Compound & Symmetry & measured & Method & Calculated band gap E$_g$ [eV] \\
\hline
CaH$_6$Ni$_2$Y & Fm$\bar{3}$m & - & PBEsol & 0.0 \\
CoCrMgS$_4$ & Imma & - & HSE06 & 1.9 \\
MgBr2 & P42/mnm & MgBr2 (P-3m1): band gap 8.2 eV & G0W0 with spin-orbit coupling & 5.9 \\
Os3O8 & Cmmm & - & r2SCAN+rVV10 & 0.0 \\